First-principles data

* Pb(001) on HfO2(111) (baddeleyite structure): r2SCAN+rVV10 interlayer distance at the interface 2.67 Å
* Zn0.375Mg0.625S/AlP0.8125Sb0.1875 on Ge(110): HSE06 with spin–orbit coupling ΔEv (Zn0.375Mg0.625S relative to AlP0.8125Sb0.1875) -1.868 eV, theoretical band gap Eg of Zn0.375Mg0.625S 3.757 eV, theoretical band gap Eg of AlP0.8125Sb0.1875 1.595 eV
* HfN contact to InAlP2(001): r2SCAN with HSE06 band edges (remark: this method failed a lab check: a barrier's change between two contacts on one III–V crystal; this method failed a lab check: a barrier's change between two nitrides or other such compounds on Si or Ge) barrier height ΦBn 1.31 eV, barrier height ΦBp 0.92 eV
* a-ZrO2 with a Ga3Mo overlayer: r²SCAN (remark: a learned potential made the glass; this method failed a lab check: effective work function on HfO₂) Φm,eff 3.968 eV
* a-ZrO2 with a largely disordered Ni3Hf overlayer, interfacial oxygen 2 nm⁻²: r²SCAN (remark: a learned potential made the glass; this method failed its lab check) Φm,eff 3.801 eV
* P4/mmm TiAl(101) on P-1 Mg2V2O7(010): r2SCAN+rVV10 minimum atom–atom distance between film and substrate 1.86 Å, interface dipole potential -0.60 eV
* Fm-3m ScN(100) on Cc Ga2S3(010): r2SCAN+rVV10 minimum atom–atom distance between film and substrate 1.94 Å
* Er3Si5 contact to Si(111), with N segregation: r²SCAN interfacial energy γ -0.25 J m-2
* a-HfO2 with a largely disordered Tl3Tc overlayer, interfacial oxygen 2 nm⁻²: r²SCAN (remark: a learned potential made the glass; this method failed its lab check) Φm,eff 4.414 eV
* Cr(110)/YVO4(100): r2SCAN+rVV10 with HSE06 band edges barrier height ΦBn 0.44 eV
* La2SiO5(010) (P21/c) deposited on RbSmS2(10-14) (R-3m): r2SCAN+rVV10 ideal work of separation 0.74 J m-2, minimum atom–atom distance between film and substrate 2.24 Å, interface dipole potential -0.44 eV
* Bi(0001)/Y2SiO5(001): r2SCAN+rVV10 interlayer distance at the interface 2.42 Å
* Ti2AlN(0001) (P63/mmc) deposited on Si2N2O(110) (Cmc21): r2SCAN+rVV10 with HSE06 band edges (remark: this method failed a lab check: a barrier's change between two metals on one substrate) barrier height ΦBn 2.96 eV, barrier height ΦBp 3.69 eV
* Cmcm La3TaO7(110) on P63/mmc CaIn2P2(0001): r2SCAN+rVV10 with HSE06 band edges ΔEv (La3TaO7 relative to CaIn2P2) -2.12 eV, ΔEc (La3TaO7 relative to CaIn2P2) 1.67 eV
* RuP2(010) (Pnnm) on top of RbI(110) (Fm-3m): r2SCAN+rVV10 with HSE06 band edges ΔEv (RuP2 relative to RbI) 1.03 eV, ΔEc (RuP2 relative to RbI) -2.53 eV
* Ti(10-10) (P63/mmc) deposited on PbZrO3(011) (Pbam): r2SCAN+rVV10 (remark: this method failed a lab check: work of separation) ideal work of separation 3.41 J m-2